Simulation summary

When Coᵢ in cubic Sc₂O₃ is calculated with hybrid DFT (HSE06) (remark: a lower state may be missing; less sure for a partly filled d or f shell; a charge may not be stable; the host's gap may be too narrow; this method missed its lab check), the (-/2-) CTL above the VBM is 5.63 eV and the (-/2-) CTL below the CBM is 0.09 eV.
We ran DFT (r2SCAN) on Ir segregated to the coincidence interface between Cu(111) and Ru(0001) (lowest-energy site, 1 solute atom per 0.72 nm², 13:12 coincidence of surface unit cells, 16.1° in-plane rotation, Ru strained by -2.7% and -2.7%) (remark: an idealized interface, with no sites tried inside the Ru) and found that its d_min(Ir-Cu) at the Ir solute is 2.49 angstrom, its d_min(Ir-Ru) at the Ir solute is 2.57 angstrom, its Bader charge on the Ir solute atom is -0.61 e and its Voronoi atomic volume of segregated Ir is 12.6 Å³.
When the band of the O-H stretch of weakly hydrogen-bonded OH bonded to Al (4 modes per cell) at the reacting site before the step O-H* + MoO2Cl2 → O-MoO2Cl* + HCl on AlN(101̄0) with all Al on-top sites singly occupied by OH and all N on-top sites by H (lateral cell size 0.9 nm²) is calculated with r2SCAN+rVV10, the harmonic wavenumber of the lowest mode in the band is 3751 cm^-1 and the harmonic wave number of the uppermost mode in the band is 3760 cm^-1.
We ran HSE06 ΔSCF on r2SCAN geometries on Y on Hf's site next to Y on Zr's site in HfZrO4 [Pc] (polar orthorhombic phase, Hf and Zr in alternate (001) planes, charge 0, atom: O with 1 Hf at 2.01 Å, 1 Zr at 2.19 Å and 2 Y at 2.19 to 2.29 Å, 2.2 Å from the defect) (remark: such values missed their lab check) and found that its O 1s BE shift referenced to the same crystallographic site in the pristine host is -0.27 eV and its O 1s binding energy minus its site-averaged value in the defect-free lattice is -0.02 eV.
We ran DFT (r2SCAN) on an O atom (bonded to 1 In and 2 Ga; 2.89 Å from the defect) at an O vacancy holding one H (charge +1; as H on metal; the missing O was bonded to 1 In and 2 Ga; nearest metals Ga at 1.6 Å, In at 2.5 Å, Ga at 2.8 Å, Ga at 2.8 Å and In at 3.2 Å) in amorphous In-Ga-Zn oxide (In:Ga:Zn = 2:3:1) (remark: such values missed their lab check; a learned potential made the glass; includes a lasting rearrangement of the glass) and found that its C_Q(¹⁷O) is 3.86 MHz and its asymmetry ηQ of the quadrupole coupling tensor is 0.48.
When the band of the antisymmetric N-C stretch of CH3 bonded to N (mixed with the rock of CH3 bonded to N; the lower in wavenumber of 2 such; one mode per cell) at the reacting site after the step Hf(NMe2)4 → Hf(NMe2)3* + NMe2* on Ru(0001) with hcp-site O at one-quarter-monolayer coverage in a (2×2) arrangement (lateral cell size 1.0 nm²) is calculated with rev-vdW-DF2 (remark: not checked against measurements; the product may have lower forms), the IR band intensity per simulation cell (electric field along the surface normal) is 0.2 km/mol.
We ran RPBE on r2SCAN geometries on Si diffusion via vacancies in NbAl₃ [No. 139] (at an Al lattice site with a paired Al vacancy, rich limits bounded by the pure elements or by spontaneously forming vacancies, no competing compounds included) (remark: the same calculation in r2SCAN missed its lab check; diffusion in real samples may be far faster) and found that its diffusion activation energy at the equilibrium vacancy concentration under Nb-rich conditions is 2.27 eV and its diffusion activation energy at the equilibrium vacancy concentration under Al-rich conditions is 2.83 eV.
When Cd diffusion via vacancies in Ni₂Al₃ [No. 164] (on the Al sublattice, in a pair with one Al vacancy) is calculated with RPBE on r2SCAN geometries (remark: not checked against measurements; an upper bound; activation energies built on it missed their lab check), the Em in the (001) plane is 0.99 eV, the upper bound on the migration barrier for three-dimensional diffusion is 1.41 eV and the energy of the highest solute–vacancy exchange transition state above the lowest-energy solute–vacancy pair is 0.48 eV.
When vacancy-compensated Nd-doped Pca2₁ HfO₂, Nd on 6.25% of cation sites and vacancies on 1.56% of O sites (ε = -2% (biaxial), (001) film, Hf₃₀Nd₂O₆₃ SQS supercell, uniform P reversal, oxygen moving across the cation planes via a Pbcm structure) is calculated with HSE06 on r2SCAN+rVV10 geometries (remark: not checked against measurements), the energy barrier for polarization reversal is 161.3 meV per formula unit.
When a Mo atom (bonded to 5 S at 2.35 to 2.39 Å; 2.3 Å from the defect's centre; 3.0 Å into the monolayer MoS2 from the other interface) at an S vacancy (charge 0; 1.5 Å into the monolayer MoS2 from the interface) in a stack of 1L MoS₂ covered by amorphous SiO₂ is calculated with PBEsol ΔSCF on HSE06+D3(BJ) geometries (remark: atoms' shifts narrowly missed their lab check; one small model of the interface; includes a wider rearrangement of the stack; atoms move off their sites), the Mo 3d core-level shift (CLS) referenced to the same atom in the defect-free cell is -0.12 eV, the Mo 3d core-level shift in the initial-state approximation, with respect to the same atom in the absence of the defect is -0.04 eV and the final-state (screening) contribution to the Mo 3d binding energy shift relative to the same atom in the defect-free structure is -0.08 eV.
We ran LAK on r2SCAN geometries on a Ga atom (bonded to 4 O; to 5 O without the defect; 2.13 Å from the defect) at an O vacancy (charge 0; the missing O was bonded to 3 Ga; nearest metals Ga at 1.5 Å, Ga at 2.0 Å, Ga at 2.1 Å, In at 3.5 Å and Ga at 3.7 Å) in amorphous In-Ga-O with In:Ga = 1:5 (remark: such values missed their lab check; a learned potential made the glass; the sign means little, as η is near 1) and found that its quadrupole interaction constant C_Q of the ⁷¹Ga nucleus is -20.0 MHz.
We ran PBEsol ΔSCF on r2SCAN geometries on F on C's site next to Ti on Si's site in 4H-SiC [P63mc] (4H polytype, charge -1, on the C site with 4 Si at 1.89 Å and the Si site with 4 C at 1.89 to 1.90 Å, atom: F with 1 Si at 1.60 Å and 1 Ti at 2.04 Å, part of the defect) (remark: such values missed their lab check, which had only other elements) and found that its F 1s core-level shift with respect to F_C in the +1 charge state is -1.44 eV.
We ran PBEsol + Landauer transport on Sn at the [11̄0]-tilt Σ3 (111) symmetric grain boundary in bcc W (taking the place of tungsten atoms, 1.44 solute atoms per square nanometre) (remark: the same calculation in r2SCAN missed its lab check on pure metals' clean boundaries; the functionals differ widely on the added resistance; may not be converged) and found that its RA_doped − RA_clean is -0.030 fΩ m², its areal resistance is 1.38 fΩ m², its 1 − T̄ (T̄ = mean electron transmission probability) is 56.2 % and its area-normalized Landauer conductance is 0.4072 ×10¹⁵ S/m².
We ran rev-vdW-DF2 on the band of the umbrella of CH3 bonded to three Rh (one mode per cell) at the reacting site after the step InMe3 → InMe2* + Me* on Rh(111) with no preadsorbed species (lateral cell size 1.0 nm²) (remark: such values missed their lab check in r2SCAN+rVV10; the product may have lower forms) and found that its harmonic vibrational wavenumber ν̃ is 1160 cm^-1.
We ran PBEsol ΔSCF on r2SCAN+rVV10 geometries on a C atom (in C4H13AlN; bonded to 3 H and C) of the adsorbed product of the step O-H* + AlH3(NEtMe2) → O-AlH2(NEtMe2)* + H2 on hydroxylated α-Al₂O₃(0001) (15.3 bridging OH/nm²) (coverage 0.73 × 10¹⁴ cm⁻²) (remark: not checked against measurements; the product may have lower forms) and found that its core-level C 1s binding-energy shift (relative to C bonded to 3 H and C in gaseous AlH3(NEtMe2)) is -1.53 eV.
We ran harmonic transition-state theory on rev-vdW-DF2 on the reaction Co(CO)3(NO)* → Co(CO)3* + NO* on Co/Si-terminated CoSi2(110) (remark: this method missed its lab check on barriers; the saddle has no imaginary mode on a rigid slab; it probably has a faster way to split) and found that its log10 of the site-normalized backward rate constant in s⁻¹ at unit coverages, 300 °C is 8.0 and its log10 of the reactive sticking probability at 300 °C is 0.0.